Calculated properties

Formula, Symmetry, Method, Highest infrared-active longitudinal optical mode frequency [cm^-1]
rhombohedral O6SnSr4, R-3c, r²SCAN, 561
Co2(OH)3Cl, C2/m, r2SCAN+U and HSE06, 3739
orthorhombic GaH2K, Cmcm, r²SCAN, 1653
FeOF, P42/m, r2SCAN+U and HSE06, 753
tetragonal CoF4Rb2, I4/mmm, r2SCAN+U and HSE06, 448
AgCuInGaTe4, I-4, r2SCAN and r2SCAN+rVV10, 212
monoclinic CdCl2OPb, P21/c, r²SCAN, 505
rhombohedral Cr2O6SnZn, R3, r2SCAN+U and HSE06, 714